Computed values

HT-clinoenstatite magnesium metasilicate by PBE+D3(BJ) (remark: doubtful: it includes the strain energy of another functional's geometry) -> formation energy -2.82 eV per atom; vs observed: MgSiO3 (phase not stated): formation enthalpy = -369.89 kcal/mol (298.15 K)